Computed values

With r²SCAN, we obtain for Rh$_3$Zn$_2$Sb in P$\bar{3}$m1, trigonal (ε_[11$\bar{2}$0] = -1.6%, uniaxial) (remark: doubtful: the k-mesh, or the interpolation on it, may be too coarse) a strain energy per atom of -1.163 meV per atom and an axial stress under uniaxial loading (tensile positive) of 0.283 GPa.
Calculations on chalcopyrite silver gallium selenide (under +2.25% shear between [110] and [001]) with PET-OMAD-S (machine-learned potential) yield a strain energy per atom of 0.832 meV per atom and a tangential stress of 0.471 GPa.